| formula | case | method | remark | BE(Mo 3d5/2) relative to the Fermi edge with single-line experimental calibration [eV] | molybdenum 3d5/2 core-electron binding energy shift (ΔCEBE) from the same level in the substrate [eV] | Mo 3d5/2 core-level shift excluding final-state screening, relative to the same line of the substrate [eV] | Mo 3d5/2 final-state shift vs. the substrate line [eV] |
|---|---|---|---|---|---|---|---|
| bare Mo(110) surface | surface Mo atom (bonded to 10 Mo, and to Cl of the adsorbate; level with the adsorbate-free surface's top heavy atom; one of 8 alike) beside reacted MoOCl4 (split into ClMoO (on Mo) and 3 × Cl (on Mo)), surface concentration Γ = 0.89 nm⁻² | r²SCAN ΔSCF on r²SCAN+rVV10 geometries | its lab check passed, but had no case like this; other products may be lower | 227.72 | -0.18 | -0.07 | -0.11 |